Calculated properties

Zn4S3Se in Pm, Cl substituting for S (site 3 of 3), 8.33% Cl
functional: PBEsol
unit-cell parameter a: 6.309 Å
lattice parameter b: 3.864 Å
lattice parameter c: 6.698 Å
avg. dopant–NN distance (4 neighbors): 2.535 Å
relative change in mean atomic volume: 2.298 %

Heusler ScCu2In in Fm-3m, Cd substituting for In, 1 in 8
functional: r2SCAN
unit-cell parameter a: 6.367 Å
avg. dopant–NN distance (8 neighbors): 2.750 Å
relative change in mean atomic volume: -0.097 %